Simulation summary

1. α-Al2O3 (R-3c), Y on Al's site next to Zr on Al's site, in its lowest form at each charge: HSE06 (remark: the supercell may bias an open shell's anisotropy; not checked against measurements) formation energy relative to the unstrained crystal at -1.5% hydrostatic volume strain, charge -1, Fermi energy at the valence band edge 708 meV, formation energy relative to the unstrained crystal at +1.5% hydrostatic volume strain, charge -1, Fermi energy at the valence band edge -690 meV, formation enthalpy change of the defect in charge state -1 with -2% equibiaxial strain in the (001) plane, Fermi energy at the valence-band edge 1432 meV, formation enthalpy change of the defect in charge state -1 with +2% equibiaxial strain in the (001) plane, Fermi energy at the valence-band edge -1624 meV, strain-induced shift in formation energy for the lowest-energy defect orientation, uniaxial stress along [100], -1% strain, q = -1, EF = E_VBM 226 meV, strain-induced shift in formation energy for the lowest-energy defect orientation, uniaxial stress along [100], +1% strain, q = -1, EF = E_VBM -334 meV
2. GaAs, pair made of gallium on the arsenic site and tellurium incorporated on the arsenic sublattice (Ga_As–Te_As), in its lowest form at each charge: HSE06 formation energy relative to the unstrained crystal at -1.5% hydrostatic volume strain, charge -1, Fermi energy at the valence band edge 124 meV, formation energy relative to the unstrained crystal at +1.5% hydrostatic volume strain, charge -1, Fermi energy at the valence band edge -124 meV, formation energy shift for q = -1 at EF = EV under -2% in-plane biaxial strain on (001), energetically preferred orientation 94 meV, formation energy shift for q = -1 at EF = EV under +2% in-plane biaxial strain on (001), energetically preferred orientation -340 meV, strain-induced shift in formation energy for the lowest-energy defect orientation, uniaxial stress along [110], -1% strain, q = -1, EF = E_VBM -17 meV, strain-induced shift in formation energy for the lowest-energy defect orientation, uniaxial stress along [110], +1% strain, q = -1, EF = E_VBM -82 meV